DFT results

crystal  symmetry  case  functional  remark  result
GaAlSb2  R3m  -  r²SCAN  -  electronic permittivity by r2SCAN 12.69
CrAl3  Pm-3m  -  r²SCAN  -  largest atomic moment 2.91 μB; magnetisation 0.57 T; size of the spin polarisation at Fermi level 4 %; lead of parallel spins over the best other order 75 meV per magnetic atom
hexagonal GaNi3La2  P63/mmc, No. 194  gap: HSE06  an index that was given by hand  with an index that was given by hand  mask's difference in best focus between two pitches 12.1 nm; thickness for an optical density of 3 at 193 nm 80 nm; contrast of the mask's dense lines 95.3 %; film's refractive index n at 193 nm 1.10; film's extinction coefficient k at 193 nm 1.40
Y2AlGe3  Pnma  -  GGA-PBEsol  -  net moment 0.0 μB/atom